Computed values

The N–C complex (N_Ge–C_Ge) in Ge-I (at the measured lattice, charge 0, spin 1/2, about C3v symmetry, nucleus: Ge with 4 Ge at 2.44 to 2.45 Å, 6.4 Å from the atom with the most spin, mean of 3 alike) was studied in HSE06 (remark: the isotropic part lacks core polarization), where its principal ⁷³Ge hyperfine value (smallest in size) equals -1.49 MHz, its principal ⁷³Ge hyperfine value (middle in size) equals -1.51 MHz and its principal ⁷³Ge hyperfine value (largest in size) equals -2.93 MHz.
Within HSE06, the Ti–Ge complex (Ti_Al–Ge_Al) in wurtzite AlN (space group P63mc) (charge +1, spin 1/2, about Cs symmetry, nucleus: Ge with 4 N at 1.86 to 1.89 Å, part of the defect, 3.24 Å from the atom with the most spin) (remark: the isotropic part lacks core polarization) is found to have a principal ⁷³Ge hyperfine value (smallest in size) of -18.2 MHz, a principal ⁷³Ge hyperfine value (middle in size) of -18.3 MHz and a principal ⁷³Ge hyperfine value (largest in size) of -20.6 MHz.